compound  case  functional  remark  Bader charge of the attacked Ga [e]  Bader charge of the leaving O [e]
Ga<sub>2</sub>O<sub>3</sub> with an amorphous structure  reaction Ga-O + HCl → Ga-Cl + H-O of one molecule with one Ga-O bond, at one 2.03 Å bond picked for a low transition state, with the attacked Ga bonded to 5 O, and the leaving O to 4 Ga at angles of 92°, 94° and 138° to the bond, before the molecule comes  r2SCAN+rVV10  a learned potential made the glass  1.96  -1.32